Simulation summary

(001) face of bare monoclinic HfO2, ordered monolayer of the alcohol C12H26O (R-OH → RO* + H*, R = dodecyl, H* on a surface anion), Γ = 2.53 molecules nm⁻², 2/cell | rev-vdW-DF2 (remark: this kind of calculation missed its lab check; such tilts were far too large; includes a rearrangement of the surface) | mean tilt angle θ of the tails relative to the surface normal 64.5 degrees